RPBE//r2SCAN+rVV10 run on (100) silicon with a 2×1 dimer reconstruction and every dimer atom singly H-terminated, etch step H2O2(g) → H2O (near the surface, with no covalent bond to it) + O (on a further Si and its neighbour Si), with the surface's Si-Si parted (the first reaction of H2O2 near the Si-Si dimer bond of (*Si)2(*SiH)SiH; biaxially strained by +2%), in-plane cell area of 1.23 nm² (remark: not checked against measurements) finished: adsorption energy ΔE_ads of the unreacted species (more negative = more strongly bound) = 0.11 eV, E_rxn (product minus isolated reactants) = -3.97 eV
RPBE//rev-vdW-DF2 run on alpha-niobium hemicarbide in Pnma (remark: not checked against measurements) finished: ΔHf(298 K), harmonic approximation = -0.530 eV atom⁻¹
ωB97M-V with measured sublimation enthalpies and rev-vdW-DF2's formation energy of the solid run on reaction Ru(acac)2(CO)2(g) + SiH4(g) → RuSi(s) + 2 CH3CHO(g) + 2 C2H4(g) + 4 CO(g) + H2(g), acac: acetylacetonate (remark: this method missed its lab check) finished: ΔH_298K for the reaction = 2.79 eV
optB88-vdW//rev-vdW-DF2 run on SiCl2 on Si-terminated NiSi2(111) (remark: the same calculation in rev-vdW-DF2 missed its lab check on binding energies) finished: adsorption free energy in the harmonic approximation at 200 °C and 10 Pa = -0.48 eV, adsorption free energy in the harmonic approximation at 300 °C and 10 Pa = -0.22 eV, adsorption free energy in the harmonic approximation at 400 °C and 10 Pa = 0.03 eV
rev-vdW-DF2//PBE0-D3(BJ) run on gas-phase reaction SiCl3OCH(CH3)2 → CH3CHCH2 + SiCl3OH (remark: not checked against measurements) finished: molar reaction enthalpy at 298 K = 67.2 kJ mol⁻¹
r2SCAN run on amorphous InGaZnO4, O atom (bonded to 2 In and 2 Zn at 1.96 to 2.49 Å), melt-quench model no. 3, without defects (remark: such values missed their lab check; a learned potential made the glass) finished: ¹⁷O quadrupole coupling constant (C_Q) = 3.88 MHz, ηQ = 0.17
ωB97M-V//r2SCAN+rVV10 run on amorphous SiO2 with 4.1 OH/nm², reaction O-H* + MoO2Cl2 → O-MoO2Cl* + HCl at a full inhibitor layer of 1,3-diisopropylimidazol-2-ylidene (bound by IiPr + H* → C9H17N2*; 0.7 per nm²), supercell area of 1.45 nm² (remark: not checked against measurements; from a constrained structure, not a true saddle; one patch of a glass that a learned potential made; the slab has a lower form) finished: ETS − E(separated reactants) = -0.67 eV, energy barrier with respect to the adsorbed state = 1.06 eV
transition-state theory on PBE0-D3(BJ) run on gas-phase reaction Pt(MeCp)Me3 + H2 → Pt(MeCp)HMe2 + CH4 (remark: not checked against measurements; oxidative addition wasn't searched) finished: log10 of the effective first-order rate constant in s⁻¹ for 100 Pa of coreactant at 200 °C = -13.9, log10 of the effective first-order rate constant in s⁻¹ for 100 Pa of coreactant at 300 °C = -10.7, log10 of the effective first-order rate constant in s⁻¹ for 100 Pa of coreactant at 400 °C = -8.6
transition-state theory on optB88-vdW//r2SCAN+rVV10 run on clean Cu(111) surface, reaction MoCl5 → MoCl4* + Cl* at a full inhibitor layer of acetylacetone (enol) (bound by Hacac → C5H7O2* + ½ H2; 2.7 per nm²), less one molecule per cell,, 1.48 nm² periodic slab, gas held at 10 Pa (remark: not checked against measurements; an unconfirmed saddle; with estimated vibrations) finished: Arrhenius Ea of the reaction from the adsorbed state at 400 °C = 0.38 eV, log10 k_fwd (k_fwd in s⁻¹, adsorbed reactant) at 400 °C = 10.4, decadic logarithm of the reverse reaction rate constant, k in s⁻¹, at 400 °C = 10.4, lg(rf / s⁻¹) per site, reverse reaction excluded, T = 400 °C = 4.1
r2SCAN+rVV10 run on F-terminated wurtzite ZnO(10-10) with 11.9 F/nm², ligand transfer F* + Al(CH3)3 → CH3* + AlF(CH3)2, which hands CH3 to a top Zn atom (originally bonded to 4 F and 1 O; already with 1 CH3 in place of as many F; already 4.5 Å from its original site), cell area 1.34 nm² (remark: the surface is metastable, as it has a lower form) finished: ZPE correction to Ea (from the adsorbed state) = 0.00 eV, zero-point energy correction to the transition-state energy, relative to the separated reactants = 0.01 eV, zero-point energy contribution to the adsorption energy prior to reaction = 0.01 eV, zero-point correction to ΔEr, non-interacting reactants to non-interacting products = 0.02 eV
scalar-relativistic r2SCAN run on an isolated pair of neutral B and Sr atoms, lowest electronic state found finished: ΔE from the lowest to the next-lowest electronic configuration found at R = 0.7 Å = 0.35 eV, ΔE from the lowest to the next-lowest electronic configuration found at R = 1.1 Å = 0.93 eV, ΔE from the lowest to the next-lowest electronic configuration found at R = 1.2 Å = 0.89 eV, ΔE from the lowest to the next-lowest electronic configuration found at R = 1.5 Å = 0.80 eV, ΔE from the lowest to the next-lowest electronic configuration found at R = 1.6 Å = 0.47 eV, ΔE from the lowest to the next-lowest electronic configuration found at R = 1.8 Å = 0.17 eV
RPBE on rescaled r2SCAN geometries run on orthorhombic nickel monosilicide in Pnma, free-standing (010) nanofilm (thickness 1.17 nm), thickness: 7 atomic layers, adsorbate: F (ordered, top side only), coverage: 3.5 atoms/nm² (remark: not checked against measurements) finished: fluorine adsorption energy ΔE_ads per adatom (referenced to ½ F2, negative if favorable, without zero-point correction) = -4.04 eV
RPBE//rev-vdW-DF2 run on reaction Rh(C2H4)2(Cp)* → Rh(cyclo[CCHCHCHCH])(C2H4)2* + H* on Rh(111) precovered with 5.1 O per nm², A = 1.57 nm² finished: energy barrier for the surface reaction from the adsorbed initial state = 0.85 eV, ΔEa,app (covered − clean), with gas-phase reference states = -0.02 eV
rev-vdW-DF2 on r2SCAN+rVV10 geometries run on one Ta atom on a free-standing octahedral (1T) PtS2 monolayer missing one S atom from the upper face and a nearest S atom from the lower face (remark: not checked against measurements; may not be converged; the empty opening is metastable; a lower state that displaces an atom of the sheet isn't counted) finished: activation energy for penetration of the sheet from its lowest-energy site = 1.83 eV
B3LYP-D4/C-PCM run on cleavage of the Si–Ge bond by aqueous OH⁻ in the SiH3-GeH3 cluster model of SiGe, 3 additional explicit water molecules, 1 M etchant, associative mechanism (remark: this method missed its lab check; ωB97M-V's barriers for Ge and SiGe are far above those from measured etch rates) finished: ΔG at 25 °C from the lower to the upper of the two points defining the ωB97M-V barrier = 62.4 kJ mol⁻¹
PBEsol on HSE06 geometries run on beta-trisilicon tetranitride, Au atom occupying a Si lattice site, charge +1, spin 1, about C1 symmetry, nucleus: Si with 4 N at 1.70 to 1.76 Å, 1.76 Å from the atom with the most spin finished: site spin magnetisation (Voronoi-cell integration) = 0.011 electrons